compound & space group & functional & remark & energy of mixing from AlN and AlAs in the P63mc structure [meV/atom] \\
\hline
Al$_6$AsN$_5$ & P31m & r2SCAN+rVV10 & - & 175.4 \\
Al3As2N & Cmc21 & LAK & doubtful: it includes the strain energy of another functional's geometry & 182.6 \\